crystal & system & method & remark & result \\
\hline
gas-phase reaction CoH(PF3)4 → Co(PF3)4 + H & - & ωB97M(2)//PBE0-D3(BJ) & not checked against measurements; far from the other functionals & molar enthalpy of reaction at 298 K 356.4 kJ mol⁻¹ \\
the gas-phase reaction C6H5NH2 + cyclo[CH2SiH2CH2SiH2] → C6H5NHSiH2CH2SiH2CH3 & second reactant: a molecular model of a carbosilane ring of two Si; surface modeled: a low-k organosilicate & ωB97M-V//ωB97X-D3(BJ) & not checked against measurements & enthalpy change from reactants to products at 298 K -142.1 kJ mol⁻¹; Δ$_r$G(100 °C, 1 bar) -83.8 kJ mol⁻¹; Δ$_r$G(200 °C, 1 bar) -67.0 kJ mol⁻¹; Δ$_r$G(300 °C, 1 bar) -50.0 kJ mol⁻¹; Δ$_r$G(400 °C, 1 bar) -33.1 kJ mol⁻¹ \\